DFT results

Within HISS, SrRu2SiAs (space group I4mm) is found to have a density of states within about 0.4 eV of the Fermi energy of 0.324 states/eV per atom.
Within SOGGA11, Zr4W4Al3Ga (space group Amm2) (on the lattice of Zr4Nb4Al3Ga) is found to have a density of states within about 0.4 eV of the Fermi energy of 0.604 states/eV per atom.
TiNb5W2Al4 (space group I4mm) (+3.6% shear strain between [110] and [001]) was studied in mTASK, where its density of states within about 0.4 eV of the Fermi energy equals 0.612 states/eV per atom.
Within DFT (LDA), ZrNb5C6 (space group P4/mmm) is found to have a density of states within about 0.4 eV of the Fermi energy of 0.355 states/eV per atom.
Within DFT-PBEsol, BaLaS2 (space group C2/m) is found to have a density of states within about 0.4 eV of the Fermi energy of 0.413 states/eV per atom and an ω_max(Γ) of the simulation cell of 245.1 cm-1.
Within DFT-r2SCAN, Hf2ZrTi3Al6 (space group C2/m) is found to have a density of states within about 0.4 eV of the Fermi energy of 0.745 states/eV per atom, an ω_max(Γ) of the simulation cell of 321.1 cm-1 and a formation energy referenced to the P4/mmm phases of HfTiAl2 and ZrTiAl2 of 0.220 meV/atom.
Within TPSS, W2ZnSe4 (space group Fd-3m) is found to have a density of states within about 0.4 eV of the Fermi energy of 0.908 states/eV per atom.
Within DFT-r2SCAN, MnFeNi10 (space group C2/m) is found to have a density of states within about 0.4 eV of the Fermi energy of 0.738 states/eV per atom, a spin polarization near the Fermi level of -60.92 % and a highest spin magnetic moment among all atomic sites of 3.601 Bohr magnetons.
Within DFT-PBEsol, Sc2SiO2 (space group I4/mmm) is found to have a density of states within about 0.4 eV of the Fermi energy of 0.264 states/eV per atom and an ω_max(Γ) of the simulation cell of 714.8 cm-1.
Within r2SCAN+rVV10, YAg4Zn2 (space group I4/mmm) is found to have a density of states within about 0.4 eV of the Fermi energy of 0.411 states/eV per atom.
Within AM05, MgGaN (space group P4/nmm) is found to have a density of states within about 0.4 eV of the Fermi energy of 0.077 states/eV per atom.
Within DFT-PBEsol, LaIrGe (space group P4/nmm) is found to have a density of states within about 0.4 eV of the Fermi energy of 0.709 states/eV per atom and an ω_max(Γ) of the simulation cell of 225.9 cm-1.
Within DFT-HSE06, La10PN (space group P2/m) is found to have a density of states within about 0.4 eV of the Fermi energy of 0.991 states/eV per atom.
Zr2ZnAl3 (space group P63/mmc) was studied in DFT (LDA), where its density of states within about 0.4 eV of the Fermi energy equals 0.559 states/eV per atom.
Within DFT-PBEsol, Ti2IrRh3Sn2 (space group C222) is found to have a density of states within about 0.4 eV of the Fermi energy of 0.568 states/eV per atom, a modulus of rigidity (Hill average) of 85.49 GPa, a VRH-averaged elastic modulus E of 226.4 GPa, an ω_max(Γ) of the simulation cell of 297.2 cm-1, a formation energy referenced to the I4/mmm phases of TiRh2Sn and TiIr2Sn of -4.602 meV/atom and a ν_VRH of 0.324.
Ru3ZnSiGe (space group I4/mmm) was studied in r2SCAN+SOC, where its density of states within about 0.4 eV of the Fermi energy equals 0.580 states/eV per atom.